DFT results

| crystal | symmetry | system | functional | remark | result |
|---|---|---|---|---|---|
| zinc-blende ZnS | F-43m | Na on Zn's site next to interstitial H, charge 0, C3v symmetry, local vibrational mode: the 3rd highest of 8, 2-fold degenerate | PBEsol at r2SCAN's lattice | - | harmonic wavenumber for a supercell of 64 lattice sites with single-k-point sampling 372 cm^-1 |
| the gas-phase reaction Al(N(CH3)2)2(MeCp) → Al(N(CH3)2)(CH3N)(MeCp) + CH3 | - | - | ωB97M-V//PBE0-D3(BJ) | not checked against measurements | enthalpy of reaction at 298 K 345.9 kJ mol⁻¹ |
| melt-quenched amorphous InGaZnO₄ (quench rate 270 K/ps) | - | O atom (neighbours Ga at 1.83 Å (which has 4 O), In at 2.20 Å (5 O), In at 2.26 Å (7 O), In at 2.41 Å (5 O); 3.68 Å from the defect) at an O vacancy holding one H (charge 0; as H on metal; the missing O was bonded to 1 In, 1 Ga and 2 Zn; nearest metals Zn at 1.7 Å, In at 2.1 Å, Ga at 2.3 Å, Zn at 2.4 Å and In at 3.4 Å) | HSE06 on r2SCAN geometries | not checked against measurements; a learned potential made the glass; it may ionize in a larger cell; this form is never the stable one in HSE06 | ¹⁷O Fermi contact term -66.0 MHz; principal ¹⁷O hyperfine coupling constant of smallest magnitude -56.2 MHz; ¹⁷O HFC tensor principal value of intermediate magnitude -56.3 MHz; ¹⁷O hyperfine tensor eigenvalue of greatest magnitude -85.5 MHz |
| cubic SrMg | Pm-3m, no. 221 | cell and coordinates from the r²SCAN meta-GGA | LAK | - | ρ₀ × λ, isotropic constant electron mean free path 13.9 ×10⁻¹⁶ Ω m² |
| C_O in an amorphous-HfO₂ stack between W(110) electrodes carrying 6.2×10¹⁴ additional O per cm² | - | site coordinated to 1 Hf and 2 W, 1.0 Å from the electrode's surface plane at interface 1, 8.8×10¹³ cm⁻² | HSE06 hybrid DFT | one site in one model; another form of the defect shifts it differently; only its sign was checked against measurements | electron Schottky barrier shift (positive if the effective work function rises) -0.03 eV |
| an isolated pair of neutral Cr and Cu atoms | - | lowest electronic state found, head-on collision, by centre-of-mass energy | scalar-relativistic LDA | not checked against measurements | r_min at 1000 eV 0.520 angstrom; r_min at 3000 eV 0.3642 angstrom |
| adsorbed CH₃F on amorphous SiO₂ at an OH coverage of 4.1 groups per nm² | - | adsorbed as the whole molecule, 0.69 per square nanometre | r2SCAN+rVV10 | one small patch, and a learned potential made the glass; the surface is metastable, as it has a lower form | O-H(surf)···F hydrogen bond length (shortest, H···F) 1.86 angstrom; largest change in C-F bond length on adsorption 0.037 angstrom; largest change in C-H bond length on adsorption -0.004 angstrom |
| amorphous In-Ga-Zn-O (In:Ga:Zn = 4:1:1) | - | In atom (bonded to 6 O; 3.84 Å from the defect) at an O vacancy holding one H (charge -1; as H on metal; the missing O was bonded to 3 In and 1 Zn; nearest metals Zn at 1.6 Å, In at 2.1 Å, In at 2.2 Å, In at 3.6 Å and In at 3.7 Å) | r2SCAN meta-GGA | such values missed their lab check, which had only other elements; a learned potential made the glass; it may ionize in a larger cell; metals trap two of the electrons, and in HSE06 such forms are almost never as stable as charge +1; includes a lasting rearrangement of the glass | C_Q(¹¹⁵In) 135 MHz; electric field gradient asymmetry parameter 0.85 |